DFT results

[r2SCAN] barium rhodium antimonide (Ba2Rh5Sb4) in Fmmm, No. 69: number of 5p electrons per antimony atom in filled states = 3.5, DOS-weighted average of E − EF over occupied Sb 5p states = -3.89 eV
[r2SCAN+rVV10] Ga(NH3)F3 in Aem2, No. 39: number of 4s electrons per gallium atom in filled states = 0.5, mean energy of the filled gallium 4s states measured from the valence band edge = -5.24 eV, number of 4p electrons per gallium atom in filled states = 0.6, mean energy of the filled gallium 4p states measured from the valence band edge = -3.07 eV, number of 2p electrons per nitrogen atom in filled states = 4.3, mean energy of the filled nitrogen 2p states measured from the valence band edge = -3.46 eV
[r2SCAN] HfRh5Al4 intermetallic in P4/mmm, No. 123: number of 5d electrons per hafnium atom in filled states = 2.9, DOS-weighted average of E − EF over occupied Hf 5d states = -2.82 eV, number of 4d electrons per rhodium atom in filled states = 8.4, DOS-weighted average of E − EF over occupied Rh 4d states = -3.25 eV, number of 3p electrons per aluminum atom in filled states = 2.1, DOS-weighted average of E − EF over occupied Al 3p states = -4.50 eV
[r2SCAN] Ni6PdPt12 in R-3: number of 3d electrons per nickel atom in filled states = 8.7, DOS-weighted average of E − EF over occupied Ni 3d states = -2.15 eV, number of 4d electrons per palladium atom in filled states = 9.2, DOS-weighted average of E − EF over occupied Pd 4d states = -3.15 eV, number of 5d electrons per platinum atom in filled states = 9.0, DOS-weighted average of E − EF over occupied Pt 5d states = -3.55 eV
[r2SCAN+rVV10] K2CdI4 in P21/m: number of 3p electrons per potassium atom in filled states = 6.0, mean energy of the filled potassium 3p states measured from the valence band edge = -12.91 eV, number of 4d electrons per cadmium atom in filled states = 10, mean energy of the filled cadmium 4d states measured from the valence band edge = -7.66 eV, number of 5p electrons per iodine atom in filled states = 5.6, mean energy of the filled iodine 5p states measured from the valence band edge = -1.16 eV
[r2SCAN] LaCu4Ga6 intermetallic in P-6m2, No. 187: number of 4s electrons per gallium atom in filled states = 1.2, DOS-weighted average of E − EF over occupied Ga 4s states = -6.53 eV, number of 4p electrons per gallium atom in filled states = 2.2, DOS-weighted average of E − EF over occupied Ga 4p states = -4.01 eV
[r2SCAN+rVV10] selenium disulfide in P1, No. 1: number of 4p electrons per selenium atom in filled states = 4.0, mean energy of the filled selenium 4p states measured from the valence band edge = -3.12 eV, number of 3p electrons per sulfur atom in filled states = 4.1, mean energy of the filled sulfur 3p states measured from the valence band edge = -3.90 eV
[r2SCAN+U] AcInPuO6 in P-31c: number of 2p electrons per oxygen atom in filled states = 4.6, mean energy of the filled oxygen 2p states measured from the valence band edge = -2.36 eV
[r2SCAN] B2 WMo: number of 5d electrons per tungsten atom in filled states = 4.8, DOS-weighted average of E − EF over occupied W 5d states = -3.09 eV, number of 4d electrons per molybdenum atom in filled states = 5.2, DOS-weighted average of E − EF over occupied Mo 4d states = -3.05 eV
[r2SCAN+rVV10] Ba2Te2Se5 in Imma, No. 74: number of 5p electrons per barium atom in filled states = 6.0, DOS-weighted average of E − EF over occupied Ba 5p states = -13.56 eV, number of 5s electrons per tellurium atom in filled states = 1.9, DOS-weighted average of E − EF over occupied Te 5s states = -11.82 eV, number of 5p electrons per tellurium atom in filled states = 3.6, number of 4p electrons per selenium atom in filled states = 4.8
[r2SCAN+U] Na2VOF4 in C2/c, No. 15: number of 3d electrons per vanadium atom in filled states = 2.9, mean energy of the filled vanadium 3d states measured from the valence band edge = -3.39 eV, number of 2p electrons per oxygen atom in filled states = 4.6, mean energy of the filled oxygen 2p states measured from the valence band edge = -3.20 eV, number of 2p electrons per fluorine atom in filled states = 5.7, mean energy of the filled fluorine 2p states measured from the valence band edge = -4.48 eV
[r2SCAN] sodium cerium iridium hydride (NaCeIrH6) in F-43m, No. 216: number of 1s electrons per hydrogen atom in filled states = 1.2, DOS-weighted average of E − EF over occupied H 1s states = -6.30 eV
[r2SCAN+rVV10] Sb3O4F in Cc: number of 2p electrons per fluorine atom in filled states = 5.6, mean energy of the filled fluorine 2p states measured from the valence band edge = -3.79 eV
[r2SCAN] TiRhIn5 in P4/mmm: number of 3d electrons per titanium atom in filled states = 3.0, DOS-weighted average of E − EF over occupied Ti 3d states = -1.51 eV, number of 4d electrons per rhodium atom in filled states = 8.5, DOS-weighted average of E − EF over occupied Rh 4d states = -2.68 eV, number of 5s electrons per indium atom in filled states = 1.0, DOS-weighted average of E − EF over occupied In 5s states = -6.25 eV
[r2SCAN] zirconium aluminum silicide (Zr2AlSi) in Amm2, No. 38: number of 4d electrons per zirconium atom in filled states = 3.2, DOS-weighted average of E − EF over occupied Zr 4d states = -1.71 eV, number of 3p electrons per aluminum atom in filled states = 2.3, DOS-weighted average of E − EF over occupied Al 3p states = -2.67 eV, number of 3p electrons per silicon atom in filled states = 3.0, DOS-weighted average of E − EF over occupied Si 3p states = -3.03 eV
[r2SCAN] TiRhCuZn in I-4m2: number of 3d electrons per zinc atom in filled states = 9.9, DOS-weighted average of E − EF over occupied Zn 3d states = -7.71 eV